Calculated properties

According to r2SCAN, Ba24Nb15O60(SeO4) (R3m) has a formation enthalpy of -3.08 eV per atom.

According to r2SCAN, Ir2NbAl (I4/mmm, No. 139) has a formation enthalpy of -0.78 eV per atom.